Computed values

[r2SCAN+rVV10//rev-vdW-DF2] CH2NH2 adsorbed on Ir(111) (remark: the same calculation in rev-vdW-DF2 missed its lab check): formation energy w.r.t. CH₄(g) + NH₃(g) + H₂(g) = -0.22 eV
[r2SCAN+rVV10//rev-vdW-DF2] CHCHCO/Rh(111) (remark: the same calculation in rev-vdW-DF2 missed its lab check; the slab's lower magnetic state isn't used): formation energy w.r.t. CH₄(g) + H₂O(g) + H₂(g) = 3.45 eV
[HISS] near-interfacial O_i defect in an a-HfO₂/a-SiO₂ stack, 0.3 Å inside a-HfO₂ from interface 2, coordinated by 2 O (q = +2) or by 1 Hf and 1 Si (q = -2), EF = EV of a-HfO₂, O₂ molecule reference (remark: one site in one model; not converged with the cell's size; not checked against measurements): formation energy (q = +2) = -0.71 eV
[rev-vdW-DF2] Mo(NH₂)(PF₃)₅ on Mo/N-terminated β-Mo₂N(001) (remark: this method missed its lab check): formation energy relative to Mo(s), HF(g), PH₃(g), NH₃(g) and H₂(g) = -11.25 eV
[optB88-vdW//rev-vdW-DF2] SiHCl₂/Mo(111) (remark: the same calculation in rev-vdW-DF2 missed its lab check; some starts fell apart, so it may be short-lived): formation energy w.r.t. HCl(g) + SiH₄(g) + H₂(g) = -3.91 eV
[DFT-HSE06] oxygen vacancy near the a-Al₂O₃/a-InGaZn₄O₇ interface, d = 5.0 Å from interface 2 into a-InGaZn₄O₇, first shell 1 Ga / 3 In / 1 Zn, EF = EV (a-InGaZn₄O₇), μ ref. O₂ molecule (remark: one site in one model; not checked against measurements): formation energy (q = +1) = 0.82 eV, formation energy (q = 0) = 3.11 eV
[HSE06 (relaxed in HSE06)] self-trapped holes (a peroxide at charge +2) in amorphous In-Ga-Zn oxide (In:Ga:Zn = 5:1:6), on atoms within a few Å of an O site at the top of the valence band, originally bonded to Ga at 1.90 Å, Zn at 1.95 Å, Zn at 2.07 Å, In at 2.33 Å, Fermi level at the conduction band minimum, against the perfect film (remark: a learned potential made the glass; not checked against measurements, and a related check on crystals missed; one site in one model): defect formation energy, q = +2 = 2.83 eV
[RPBE//rev-vdW-DF2] SiClN(C(CH3)(NCH3))(CH3) adsorbed on Sc/Si-terminated ScSi(010) (axes c < a < b) (remark: the same calculation in rev-vdW-DF2 missed its lab check; the program warned about an electronic state; some starts fell apart, so it may be short-lived): formation energy relative to CH₄(g), NH₃(g), SiH₄(g), HCl(g) and H₂(g) = 3.70 eV
[DD-PBE0] N on O's site in amorphous In-Ga-Zn oxide (In:Ga:Zn = 4:2:3), at an O site originally bonded to Ga at 1.83 Å, Zn at 2.03 Å, In at 2.18 Å, Fermi level at the conduction band minimum, against ½N2 and ½O2 (remark: a learned potential made the glass; not checked against measurements, and a related check on crystals missed; a single hole may be bound too weakly; one site in one model): defect formation energy, q = 0 = 4.40 eV
[DFT-r2SCAN] interstitial Cl in amorphous In-Zn-O with an In/Zn atomic ratio of 1/3, averaged over sites, EF = CBM, ½Cl₂ reference (remark: a learned potential made the glass; not checked against measurements): defect formation energy, q = -1 = -0.35 eV
[optB88-vdW//rev-vdW-DF2] SiH₂CH₂CHCH₂ adsorbed on δ-Ni₂Si(100) (b < a < c setting) with Ni termination (remark: the same calculation in rev-vdW-DF2 missed its lab check): formation energy w.r.t. CH₄(g) + SiH₄(g) + H₂(g) = 0.47 eV
[DFT-HSE06] interstitial O near the interface of amorphous HfO2 on amorphous In3GaZn2O8, 5.8 Å into the amorphous In3GaZn2O8 from interface 2, bonded to 1 O at charge +2, bonded to 1 Ga + 2 In + 1 Zn at charge -2, Fermi level at the VBM of amorphous In3GaZn2O8, against O2 molecules (remark: one site in one model; the defect moves or rebonds away from this site; not checked against measurements): formation energy (q = 0) = 1.21 eV, formation energy (q = -1) = 3.07 eV